First-principles data

compound  space group  system  functional  remark  result
WMoGeSi₃  P4mm, #99  under biaxial strain of +2.25% in the (001) plane, other dimensions fixed  PBEsol  -  D(E) averaged from about 0.2 eV below to about 0.2 eV above EF 0.105 states/eV per atom; strain-induced change in total energy 21.45 meV per atom; mean in-plane stress (negative in compression) 10.66 GPa
PbSn2ZnSe4  P2/m  -  PBEsol  -  D(E) averaged from about 0.2 eV below to about 0.2 eV above EF 0.122 states/eV per atom
W₂GaC  P6₃/mmc, #194  -  r²SCAN  -  D(E) averaged from about 0.2 eV below to about 0.2 eV above EF 0.497 states/eV per atom; arithmetic mean of the Voigt and Reuss shear moduli 99.15 GPa; polycrystalline Young's modulus (Hill) 259.1 GPa; c11 322.1 GPa; c12 117.6 GPa; c13 208.3 GPa
YGe₃  Cmcm, #63  at 4 GPa  PBEsol  -  D(E) averaged from about 0.2 eV below to about 0.2 eV above EF 0.305 states/eV per atom
AgSb2Se4  R-3m  on the lattice of AgSb2Te4  SCAN+rVV10  -  D(E) averaged from about 0.2 eV below to about 0.2 eV above EF 0.462 states/eV per atom
Ba2CoOsO6  I4/mmm  on the lattice of Sr2CoOsO6  BEEF-vdW  -  D(E) averaged from about 0.2 eV below to about 0.2 eV above EF 0.835 states/eV per atom; spin polarisation of the electronic states near the Fermi level 26.53 %; largest single-site spin moment (m_max) 2.577 μB
La2FeAlS6  Fm-3m  -  r2SCAN+rVV10  -  D(E) averaged from about 0.2 eV below to about 0.2 eV above EF 0.452 states/eV per atom; spin polarisation of the electronic states near the Fermi level -24.49 %; largest single-site spin moment (m_max) 3.218 μB
Hf₂W₇  P3̄m1, #164  -1% equibiaxial strain in (0001)  PBEsol  -  D(E) averaged from about 0.2 eV below to about 0.2 eV above EF 0.629 states/eV per atom; strain-induced change in total energy 4.221 meV per atom; mean in-plane stress (negative in compression) -4.021 GPa
PtNb₂S₄Se₂  C2/m, #12  +2.4% equibiaxial strain in (010)  rev-vdW-DF2  -  D(E) averaged from about 0.2 eV below to about 0.2 eV above EF 0.191 states/eV per atom
Pd₅AgSe  P4/mmm, #123  -  WC+SOC  -  D(E) averaged from about 0.2 eV below to about 0.2 eV above EF 0.490 states/eV per atom
ZrTiVTe₆  Cm, #8  -  HSE06+D3(BJ)  not the ground state  D(E) averaged from about 0.2 eV below to about 0.2 eV above EF 0.183 states/eV per atom; spin polarisation of the electronic states near the Fermi level 3.57 %; largest single-site spin moment (m_max) 1.931 μB
1T''-vanadium ditelluride  C2/m, #12  under biaxial strain of +2% in the (010) plane, other dimensions fixed  BEEF-vdW  -  D(E) averaged from about 0.2 eV below to about 0.2 eV above EF 0.670 states/eV per atom; strain-induced change in total energy 4.460 meV per atom; mean in-plane stress (negative in compression) 1.355 GPa
LaIrPtSi₂  P4/nmm, #129  -  HSE03  -  D(E) averaged from about 0.2 eV below to about 0.2 eV above EF 0.272 states/eV per atom
Ta₄RhAl  I422, #97  -  optB86b-vdW  -  D(E) averaged from about 0.2 eV below to about 0.2 eV above EF 0.940 states/eV per atom
Ti₇AlN₂  Fm3̄m, #225  -  WC  -  D(E) averaged from about 0.2 eV below to about 0.2 eV above EF 1.019 states/eV per atom
AlAs₂GaN₄  I4̄, #82  lattice parameters set to AlIn₂GaN₄ values  revTPSS  -  D(E) averaged from about 0.2 eV below to about 0.2 eV above EF 0.251 states/eV per atom
rock-salt indium(III) antimonide  Fm3̄m, #225  at 1 GPa  r²SCAN  -  D(E) averaged from about 0.2 eV below to about 0.2 eV above EF 0.595 states/eV per atom; average electron speed at the Fermi level 9.919 10⁵ m/s
yttrium monocarbide  Cmcm, #63  lattice parameters set to YB values  PBEsol  -  D(E) averaged from about 0.2 eV below to about 0.2 eV above EF 0.498 states/eV per atom; average electron speed at the Fermi level 4.562 10⁵ m/s
Ca₄Ni₄Cd  C2/m, #12  lattice parameters set to Ca₄Ni₄Ga values  r2SCAN+rVV10  -  D(E) averaged from about 0.2 eV below to about 0.2 eV above EF 0.470 states/eV per atom
Nb3Ru4In  R-3m  +1.5% biaxial strain in the (0001) plane, other dimensions held  LDA  -  D(E) averaged from about 0.2 eV below to about 0.2 eV above EF 1.146 states/eV per atom
CuGePSe  R3m, #160  -  HSE06  -  D(E) averaged from about 0.2 eV below to about 0.2 eV above EF 0.031 states/eV per atom
Nb₆NiAu  Pm3̄, #200  -  r2SCAN+rVV10  -  D(E) averaged from about 0.2 eV below to about 0.2 eV above EF 1.257 states/eV per atom
TiNbO₄  I4̄m2, #119  -  r²SCAN  doubtful: the cells may be in different spin or electronic states, so their differences needn't come from the stated change  D(E) averaged from about 0.2 eV below to about 0.2 eV above EF 0.432 states/eV per atom
Cu₂CoAl₃  P4/mmm, #123  -  r²SCAN  -  D(E) averaged from about 0.2 eV below to about 0.2 eV above EF 0.167 states/eV per atom; spin polarisation of the electronic states near the Fermi level 25.94 %; largest single-site spin moment (m_max) 0.873 μB
V₂MoO₆  P3̄1m, #162  -  BLYP+SOC  -  D(E) averaged from about 0.2 eV below to about 0.2 eV above EF 0.426 states/eV per atom; largest single-site spin moment (m_max) 1.352 μB; maximum magnitude of the site-projected orbital moment 0.059 μB
InBi₂  P6/mmm, #191  -  LDA  -  D(E) averaged from about 0.2 eV below to about 0.2 eV above EF 0.518 states/eV per atom
praseodymium oxysulfide  P3̄m1, #164  -  MS-B86bl  doubtful: the cell isn't fully relaxed  D(E) averaged from about 0.2 eV below to about 0.2 eV above EF 1.607 states/eV per atom; spin polarisation of the electronic states near the Fermi level 100 %; largest single-site spin moment (m_max) 1.889 μB
Co₃CuAl₄  P2/m, #10  +3.6% strain applied along the [001] axis  r²SCAN  -  D(E) averaged from about 0.2 eV below to about 0.2 eV above EF 0.499 states/eV per atom; strain-induced change in total energy 11.74 meV per atom; longitudinal stress in uniaxial tension (+) or compression (−) 8.683 GPa
CaSc₂Pt₃  P4/mmm, #123  +3% strain along [001], no Poisson relaxation  PBEsol  -  D(E) averaged from about 0.2 eV below to about 0.2 eV above EF 0.539 states/eV per atom; strain-induced change in total energy 7.502 meV per atom; longitudinal stress in uniaxial tension (+) or compression (−) 4.540 GPa
Rh  Fm-3m  +1% uniaxial strain along [110]  LDA (VWN)  -  D(E) averaged from about 0.2 eV below to about 0.2 eV above EF 1.338 states/eV per atom; average electron speed at the Fermi level 6.019 10⁵ m/s
Nb₂Mn  I4/mmm, #139  -  LDA (VWN)  -  D(E) averaged from about 0.2 eV below to about 0.2 eV above EF 0.566 states/eV per atom; average electron speed at the Fermi level 5.412 10⁵ m/s
Cu₂RhCo₄Ni  P4/mmm, #123  -  LDA (VWN)  -  D(E) averaged from about 0.2 eV below to about 0.2 eV above EF 1.378 states/eV per atom; spin polarisation of the electronic states near the Fermi level -64.28 %; largest single-site spin moment (m_max) 1.679 μB